cubic MgO₂ (100) surface by r²SCAN => surface energy 1.04 J m⁻²
Mg₄PdPt₄ intermetallic (I4/mmm), (110) surface plane by r²SCAN => surface energy 1.48 J m⁻²
Hf₃Os intermetallic (Pm-3m), (100) surface plane by GGA-PBE => surface energy 1.65 J m⁻²
Th₃Rh intermetallic (Cmcm), (010) surface plane by r²SCAN => surface energy 0.97 J m⁻²
SrAu2 (Imma), (121) surface by GGA-PBE => surface energy 0.50 J m⁻²
α-Ti (10-11) surface (P6₃/mmc) by r²SCAN => surface energy 2.12 J m⁻² [experiment: Ti (P63/mmc): mean surface energy = 1.7 J/m²]
ScRe intermetallic (P4/nmm), (001) surface plane by GGA-PBE => surface energy 0.96 J m⁻²
RaSrNi₂Si₂ (radium strontium nickel silicide) (C222₁), (100) surface plane, without spin polarization by r²SCAN => surface energy 0.54 J m⁻²
BaCuAu intermetallic (P6₃/mmc), (10-12) surface plane by r2SCAN+rVV10 => surface energy 0.73 J m⁻²
HfZr₂ intermetallic (C2/m), (110) surface plane by r²SCAN => surface energy 1.88 J m⁻²
CaTh3Ni4 (Pmmn), (001) surface, no spin by r2SCAN+rVV10 => surface energy 0.63 J m⁻²
Sc3CO2 (I4/mmm), (001) surface by r²SCAN => surface energy 0.95 J m⁻²
Ca₂DySi₃ (calcium dysprosium silicide) (Pnma), (310) surface plane by r²SCAN => surface energy 0.94 J m⁻²
C15 HfW₂ (331) surface by r²SCAN => surface energy 3.43 J m⁻²
Lu₅Rh₃ intermetallic (P6₃/mcm), (10-10) surface plane by GGA-PBE => surface energy 1.19 J m⁻²
Cs₃SrSnCl₇ (cesium strontium tin chloride) (I4mm), (001) surface plane by r2SCAN+rVV10 => surface energy 0.15 J m⁻²
BaThB₂C₂ (11-2) surface (C2/m) by r²SCAN => surface energy 0.71 J m⁻²
PtP₂ (platinum phosphide) (Pnnm), (101) surface plane by r²SCAN => surface energy 1.29 J m⁻²
Gd₂ScC₂I (0001) surface (P-3m1) by r²SCAN => surface energy 0.11 J m⁻²
BaPd2As2 (I4/mmm), (001) surface by r²SCAN => surface energy 0.90 J m⁻²
vacancy-ordered double perovskite Cs2SnCl6 (Fm-3m), (331) surface by r2SCAN+rVV10 => surface energy 0.20 J m⁻²
LiPt3B (P-62m), (11-20) surface by r²SCAN => surface energy 1.16 J m⁻²
Pd₄PbBi₂P (palladium lead bismuth phosphide) (Imm2), (001) surface plane by r²SCAN => surface energy 0.59 J m⁻²
TaV intermetallic (R-3m), (0001) surface plane by r2SCAN+rVV10 => surface energy 3.14 J m⁻²